## TaAu$_4$ (space group #12), neutral H$_{\mathrm{i}}$, 30-atom cell, Au-rich
PET-OMAD-S (machine-learned potential) results
defect formation enthalpy ΔH$_f$: 0.9 eV

## Sc$_6$Sb$_2$As$_3$Te (space group #12), neutral V$_{\mathrm{Sc}}$ (next to 3 As, 1 Sb and 2 Te), 36-atom cell, from the pure elements
HSE06 results
remark: doubtful: it includes the strain energy of another functional's geometry
defect formation enthalpy ΔH$_f$: 3.0 eV

## KNaS (space group #129), neutral V$_{\mathrm{K}}$, 24-atom cell, from the pure elements
SevenNet-l3i5 (machine-learned potential) results
defect formation enthalpy ΔH$_f$: 2.0 eV

## ordered In$_{0.625}$Ga$_{0.375}$As$_{0.5}$Sb$_{0.5}$ (space group #1), neutral Ga$_{\mathrm{In}}$ (site 2 of 5), 32-atom cell, from the pure elements
GGA-PBEsol results
defect formation enthalpy ΔH$_f$: -0.2 eV

## ordered In$_{0.875}$Al$_{0.125}$P$_{0.5}$As$_{0.5}$ (space group #6), neutral V$_{\mathrm{In}}$ (site 5 of 7), 32-atom cell, from the pure elements
r²SCAN results
remark: doubtful: a missing or small moment may come from starting with too little spin, or none
defect formation enthalpy ΔH$_f$: 4.1 eV

## MgCo$_6$GaC$_2$ (space group #225), neutral V$_{\mathrm{Ga}}$, 40-atom cell, from the pure elements
N12 results
remark: doubtful: it includes the strain energy of another functional's geometry
defect formation enthalpy ΔH$_f$: 3.9 eV

## MoGaO$_4$ (space group #109), neutral Mo$_{\mathrm{Ga}}$, 36-atom cell, from the pure elements
HSE06 results
remark: doubtful: it includes the strain energy of another functional's geometry
defect formation enthalpy ΔH$_f$: 0.3 eV

## Zr$_6$RhSb$_2$ (space group #157), neutral V$_{\mathrm{Sb}}$, 27-atom cell, from the pure elements
GGA-PBEsol results
defect formation enthalpy ΔH$_f$: 4.5 eV

## NbIn (space group I4/mmm), neutral N interstitial, 24-atom cell, Nb-rich
mBEEF results
remark: doubtful: it includes the strain energy of another functional's geometry
defect formation enthalpy ΔH$_f$: -0.7 eV

## MgLa$_2$Y (space group #99), neutral V$_{\mathrm{La}}$ (next to 8 La and 4 Mg), 32-atom cell, from the pure elements
r²SCAN results
defect formation enthalpy ΔH$_f$: 1.4 eV

## K$_2$NaBi (space group #194), neutral V$_{\mathrm{Na}}$, 32-atom cell, from the pure elements
r2SCAN+rVV10 results
defect formation enthalpy ΔH$_f$: 1.4 eV

## SrInGeH (space group #156), neutral V$_{\mathrm{In}}$, 36-atom cell, from the pure elements
vdW-DF3-opt1 results
remark: doubtful: it includes the strain energy of another functional's geometry
defect formation enthalpy ΔH$_f$: 2.1 eV

## Sn$_4$GeSi$_9$ (space group #8), neutral V$_{\mathrm{Sn}}$ (site 2 of 4), 42-atom cell, from the pure elements
GGA-PBEsol results
defect formation enthalpy ΔH$_f$: -0.3 eV

## Ni$_2$GaGeO$_6$ (space group #146), neutral V$_{\mathrm{Ga}}$, 40-atom cell, from the pure elements
GGA-PBEsol results
defect formation enthalpy ΔH$_f$: 4.4 eV

## NiRhF$_6$ (space group #149), neutral F$_{\mathrm{i}}$, 24-atom cell, from the pure elements
r2SCAN+rVV10 results
remark: doubtful: it includes the strain energy of another functional's geometry
defect formation enthalpy ΔH$_f$: 1.4 eV

## Hf$_2$TiNbSi$_8$ (space group #21), neutral Hf$_{\mathrm{Si}}$ (next to 3 Hf, 1 Nb, 9 Si and 1 Ti), 36-atom cell, from the pure elements
optPBE-vdW results
remark: doubtful: it includes the strain energy of another functional's geometry
defect formation enthalpy ΔH$_f$: 1.4 eV

## ordered AlP$_{0.5}$As$_{0.25}$Sb$_{0.25}$ (space group #82), neutral Al$_{\mathrm{As}}$, 40-atom cell, from the pure elements
HSE06 results
remark: doubtful: it includes the strain energy of another functional's geometry
defect formation enthalpy ΔH$_f$: 3.9 eV

## H-type lanthanum pyrosilicate, neutral V$_{\mathrm{La}}$ (site 1 of 4), 44-atom cell, from the pure elements
r2SCAN+D3(BJ)-ATM results
defect formation enthalpy ΔH$_f$: 16.1 eV

## CeIrSb (space group Pnma), neutral Ce vacancy, 24-atom cell, from the pure elements
GGA-PBEsol results
defect formation enthalpy ΔH$_f$: 3.7 eV

## PtCu$_3$Al (space group #160), neutral Pt$_{\mathrm{Cu}}$ (next to 3 Al, 6 Cu and 3 Pt), 35-atom cell, from the pure elements
r²SCAN results
defect formation enthalpy ΔH$_f$: -1.0 eV

## Sc5Se4S (space group I4/m), neutral Sc-on-Se antisite, 30-atom cell, from the pure elements
LDA results
remark: doubtful: it includes the strain energy of another functional's geometry
defect formation enthalpy ΔH$_f$: 5.6 eV

## Nb4Pt5Ge5 (space group C2), neutral Pt vacancy (8-fold site), 28-atom cell, from the pure elements
PET-OMAD-S (machine-learned potential) results
defect formation enthalpy ΔH$_f$: 2.5 eV

## SrRuFeGe2 (space group I-4m2), neutral Fe vacancy, 25-atom cell, from the pure elements
GGA-PBEsol results
defect formation enthalpy ΔH$_f$: 0.9 eV

## alpha-UH2O4, neutral native O interstitial, 56-atom host supercell, chemical potentials taken from the elemental phases
GGA-PBEsol results
defect formation enthalpy ΔH$_f$: 1.3 eV